| Compound | Symmetry | System | Theory | Volume [Å³ per atom] |
|---|---|---|---|---|
| ZrPtSSe3 | Pm | - | rVV10 | 23.1 |
| HfTi2MoC2N2 | C2 | C2 order | PET-OMat-S (machine-learned potential) | 10.6 |